Computed values

α-Ga$_2$O$_3$ (R-3c) with a 2.08% Cl fraction on the O sublattice (1.3×10²¹ cm⁻³), neutral dopants in a periodic supercell, undoped r2SCAN lattice parameters, without SOC / HSE06 on r2SCAN geometries (remark: this method missed its lab check) / Fermi energy referenced to the VBM 5.846 eV / optical effective mass of the conduction electrons 0.414 mₑ / bare free-carrier plasmon energy 2.08 eV